{"formula": "C4H5PO4S", "sg": "P-1, no. 2", "xc": "rVV10", "bulk modulus [GPa]": 11}
{"formula": "GaHg2LiSe4", "sg": "I-4, no. 82", "xc": "WC", "bulk modulus [GPa]": 46}